Al2GaYO6 in R3, No. 146 was studied in DFT (PBEsol), where its electron band mass equals 0.38 m₀.